Computed values

[DFT-HSE06] monoclinic HfO2 (space group P21/c), Ca on Hf's site next to interstitial Li, charge 0, spin 1/2, about C1 symmetry, nucleus: Hf with 7 O at 2.04 to 2.24 Å, 3.43 Å from the atom with the most spin (remark: this charge is never the stable one): integrated spin magnetization in the atom's Voronoi volume = -0.004 electrons, d-projected spin magnetization within the atom's PAW sphere = -0.004 electrons